According to LDA, rock-salt cesium fluoride has a calculated lowest direct bandgap of 5.467 eV.